Within DFT-PBEsol, rutile CrO2 (space group P42/mnm) (remark: not the ground state) is found to have an average DOS within approximately ±0.2 eV of the Fermi level of 0.718 states/eV per atom and a maximum atom-resolved spin moment of 1.476 Bohr magnetons.

Within AM05, SnZr<sub>2</sub> (space group No. 65) is found to have an average DOS within approximately ±0.2 eV of the Fermi level of 0.795 states/eV per atom.

Ti3C2 (space group R-3c) was studied in r2SCAN+SOC, where its average DOS within approximately ±0.2 eV of the Fermi level equals 0.612 states/eV per atom.

GeSe<sub>2</sub>Ta (space group No. 187) was studied in HISS, where its average DOS within approximately ±0.2 eV of the Fermi level equals 0.370 states/eV per atom, its average band velocity magnitude at E<sub>F</sub> equals 5.113 10⁵ m/s, its isotropic shear modulus μ (Hill approximation) equals 35.50 GPa, its aggregate Young's modulus Y (VRH) equals 91.76 GPa, its C11 equals 150.7 GPa and its C12 equals 35.94 GPa.